r2SCAN predicts that ScSeF (No. 63) has an εs of 17.4. MACE-MPA-0 (machine-learned potential) predicts that BaMnRhP₂ (No. 119) has a min. optical phonon freq. at Γ (imag. as negative) of 79.21 cm⁻¹. HSE06 predicts that Ag₂CrInO₄ (No. 12) (remark: not the ground state) has a net spin moment of 0.00 μB/atom. HSE06 predicts that Cd₂Zn₃O₅ (No. 160) has a formation energy per atom of -1.28 eV per atom. PBEsol predicts that CaAlPO (No. 186) has an average volume per atom of 17.3 Å³/atom. LAK gives HfPdAgSi2 (I-4m2) a density of states within about 0.2 eV of the Fermi energy of 0.289 states/eV per atom. TM predicts that KIrSe2 (R3m) has a theoretical direct band gap of 1.138 eV. BLYP gives Ti₈Hg (No. 139) (remark: doubtful: it includes the strain energy of another functional's geometry) a formation energy per atom of -0.03 eV per atom. SCAN+rVV10 gives Zn₄S₂SeTe (No. 99) (remark: doubtful: the cell isn't fully relaxed) a formation energy per atom of -0.48 eV per atom. N12-SX gives Ba₂CdWO₆ (No. 87) (at p = 4 GPa) a theoretical direct band gap of 5.038 eV. DSH gives NaLaS₂ (No. 166) a theoretical direct band gap of 4.579 eV. HSE06 predicts that CoNi2MgC (P4/mmm) (remark: doubtful: a missing or small moment may come from starting with too little spin, or none) has a highest zone-center phonon frequency of the computed cell of 854.9 cm⁻¹.